Q: What does PBEsol+D3 give for a Cs5AgBr4(1 1 0) slab in I4/mmm (10.8 Å thick) (remark: doubtful: it includes the strain energy of another functional's geometry)?
A: The surface energy is 0.20 J/m².

Measurements on Y2O3 (monoclinic, C2/m) find a mean surface energy of 2.78 J/m² (surface enthalpy).
Task: estimate the r2SCAN+rVV10 result for a monoclinic Y2O3(0 0 1) slab in C2/m (5.6 Å thick).
Answer: surface energy 2.21 J/m²